DFT results

cubic CaY6Se8 (Fm-3m, No. 225) was studied in HSE06, where its computed band gap equals 0.00 eV.

triclinic Sr4TiN4 (P-1, No. 2) was studied in r2SCAN, where its electron mass (at 22° from [10−1]) equals 0.40 m_e, its electron mass (at 25° from the normal to the ac plane) equals 0.56 m_e and its electron mass (at 9° from [111]) equals 0.75 m_e.